Within HSE06 on r2SCAN geometries, an O atom (bonded to 1 In, 2 Ga and 1 Zn; 3.96 Å from the defect) at interstitial H (charge -1; as H on metal; nearest metals Ga at 1.9 Å, In at 1.9 Å, Ga at 3.2 Å, Ga at 3.2 Å and Ga at 3.4 Å) in InGaZnO4 (amorphous) (remark: such values missed their lab check; a learned potential made the glass; usually not the lowest form at this charge; includes a lasting rearrangement of the glass) is found to have a ¹⁷O quadrupole coupling C_Q (eQV_zz/h) of -2.53 MHz.